{"compound": "Cd4Zn3Te7", "space_group": "R3m", "system": "Tl substituting for Cd (site 1 of 4), 1 in 12", "method": "HSE06", "remark": "doubtful: the moment doesn't fit the electron count, so bands are partly filled on this k-mesh", "computed largest gap near EF [eV]": 0.750, "computed energy gap between occupied and unoccupied states [eV]": 0.000, "total magnetization of the cell [μB]": 0.500, "largest atomic spin magnetic moment [μB]": 0.097}
{"compound": "SnPb4SSe4", "space_group": "I4/m", "system": "(100) facet, 9.5 Å film", "method": "N12-SX", "computed VBM–CBM gap [eV]": 1.51}
{"compound": "Ti2TaSr3O9", "space_group": "P-3m1", "system": "neutral antisite Ta on the Sr sublattice (Ta(Sr)) (site 1 of 2), 45-atom cell", "method": "r2SCAN", "DOS within ~0.4 eV of EF [states/eV per atom]": 0.223}
{"compound": "AlAuS2", "space_group": "P2/c", "system": "(110) facet, 15.7 Å film", "method": "r2SCAN", "ionization energy [eV]": 6.44}
{"compound": "BaCrO4", "space_group": "I41/a", "method": "HSE06", "computed VBM–CBM gap [eV]": 4.14, "experiment": "BaCrO4 (Pnma): band gap = 2.63 eV"}
{"compound": "CrV", "space_group": "Fd-3m", "system": "(111) facet, 6.6 Å film", "method": "MS-B86bl", "DOS within ~0.2 eV of EF [states/eV per atom]": 0.986}
{"compound": "PdHf2Si2", "space_group": "C2/m", "method": "r²SCAN+SOC", "DOS within ~0.4 eV of EF [states/eV per atom]": 0.385}
{"compound": "Ca6PdAu5", "space_group": "Cmmm", "system": "(010) surface, 22.6 Å film", "method": "r²SCAN+SOC", "remark": "doubtful: it includes the strain energy of another functional's geometry", "surface formation energy [J m-2]": 0.73}
{"compound": "Ti2WGe2", "space_group": "P4/mbm", "method": "PBEsol", "elastic tensor component C33 [GPa]": 239.4, "elastic tensor component C44 [GPa]": 123.1, "ν_VRH": 0.273, "longitudinal sound speed in the polycrystalline material [km s⁻¹]": 5.754, "transverse elastic wave velocity in the polycrystal [km s⁻¹]": 3.214, "Debye temperature from elastic constants [K]": 430.2}
{"compound": "ZnIr2Cr", "space_group": "P4/mmm", "system": "neutral antisite Zn on the Cr sublattice (Zn(Cr)), 32-atom cell, from the pure elements", "method": "GAM", "remark": "doubtful: it includes the strain energy of another functional's geometry", "formation enthalpy [eV]": 0.76}
{"compound": "GaMn3", "space_group": "P6_3/mmc", "system": "(10-10) facet, 8.8 Å film", "method": "MACE-MPA-0 (machine-learned potential)", "remark": "not the ground state", "surface formation energy [J m-2]": 1.80}
{"compound": "VHf2S4Te2", "space_group": "C2/m", "system": "two-dimensional structure, 1 layer", "method": "rVV10", "ΔHf [eV/atom]": -1.02}
{"compound": "Ga8As5Sb3", "space_group": "Pmm2", "system": "neutral Ga vacancy (V(Ga)) (site 3 of 6), 32-atom cell", "method": "HSE06", "computed largest gap near EF [eV]": 0.494, "computed energy gap between occupied and unoccupied states [eV]": 0.000}
{"compound": "TlNb5", "space_group": "Cmmm", "method": "HSE06", "computed VBM–CBM gap [eV]": 0.00}
{"compound": "ZrMn6AlSn5", "space_group": "P-6m2", "system": "Sb substituting for Sn (site 2 of 4), 20% Sb", "method": "AM05", "total magnetization of the cell [μB]": 12.59, "largest atomic spin magnetic moment [μB]": 2.205}
{"compound": "Sr5Cu3", "space_group": "Fmmm", "system": "Ag substituting for Cu (site 3 of 3), 1 in 12", "method": "BEEF-vdW", "DOS within ~0.4 eV of EF [states/eV per atom]": 0.713}